Calculated properties

Calculations on BiIrZr (space group F-43m) with r²SCAN+D4 yield a theoretical density of 12.32 g/cc and an energy above the lowest-energy combination of other phases of -145 meV/atom. Calculations on CaK6N8O24 (space group R3m) with r²SCANh yield a magnetization M of 0.00 μB/atom.